Computed values

DFT (r2SCAN) predicts that Mg1 Ni1 Pt1 Zr1 [#216] has a relative change in magnetic moment per unit volumetric strain, (dM/M)/(dV/V) of 2.25 and an inverse volume compressibility of 145 GPa. DFT (r2SCAN) predicts that C3 Cr6 N1 [#12] has a relative change in magnetic moment per unit volumetric strain, (dM/M)/(dV/V) of 2.61 and an inverse volume compressibility of 181 GPa. r2SCAN+U gives Au1 Ni1 O2 [#194] a relative change in magnetic moment per unit volumetric strain, (dM/M)/(dV/V) of 1.03 and an inverse volume compressibility of 158 GPa. DFT (r2SCAN) gives Bi2 Fe1 [#140] a relative change in magnetic moment per unit volumetric strain, (dM/M)/(dV/V) of 0.54 and an inverse volume compressibility of 64.1 GPa. r2SCAN+rVV10 predicts that Ba2 Ni1 Pd1 Sb2 [#187] has a relative change in magnetic moment per unit volumetric strain, (dM/M)/(dV/V) of 0.82 and an inverse volume compressibility of 56.0 GPa. r2SCAN+rVV10 predicts that Ba3 P1 Te1 [#11] has a relative change in magnetic moment per unit volumetric strain, (dM/M)/(dV/V) of 0.17 and an inverse volume compressibility of 27.6 GPa. DFT (r2SCAN) gives Mn2 Ta1 [#227] a relative change in magnetic moment per unit volumetric strain, (dM/M)/(dV/V) of 3.02 and an inverse volume compressibility of 135 GPa. DFT (r2SCAN) predicts that ζ-Mn2N [Pbcn] has a relative change in magnetic moment per unit volumetric strain, (dM/M)/(dV/V) of 0.90 and an inverse volume compressibility of 110 GPa.